Computed values

- orthorhombic ordered Hf₀.₂₅Zr₀.₇₅O₂ (Amm2): GGA-PBE conduction-band effective mass 0.84 m_e
- orthorhombic Ag₃In₃Sn₂ (Pmm2), pressure: 4 GPa: r²SCAN d_max from Ag to its first coordination shell 3.279 Å, (V − V_0)/V_0 -6.210 %